homogeneous gas reaction Al(CH<sub>3</sub>)<sub>3</sub> + SiHCl → Al(SiHClCH<sub>3</sub>)(CH<sub>3</sub>)<sub>2</sub> (bond insertion); ωB97X-D3(BJ); bond length r(Al–C) (reactant 1, reacting bond) 1.96 angstrom; MBO of the reacting Al–C bond in reactant 1 1.05; first reactant's Hirshfeld charge on aluminum 0.59 e
intermediate of the gas-phase ligand exchange NbH3Cp2 + AlCl3 → NbH3CpCl + AlCpCl2, singlet, with both the old and the new bonds; ωB97X-D3(BJ); Al–C distance (bond formed in the reaction) 1.99 angstrom; Mayer bond order of the Al–C bond formed in the reaction 1.06